Calculated properties

Formula  Space group  System  Method  Result
Co4N (tetracobalt nitride)  Pm-3m  -  GAM  average volume per atom 11 Å³ per atom
SrSnZr2O6  R3  at a pressure of 4 GPa  TM  me* 0.75 m_0